Computed values

Formula, Symmetry, Case, Theory, Electronic DOS in a window of about ±0.4 eV centered on the Fermi energy [states/eV per atom]
C54 TiSi2, Fddd, "Sn substituting for Si, under -3% of biaxial strain in the (010) plane, 4.17% Sn", r²SCAN, 0.325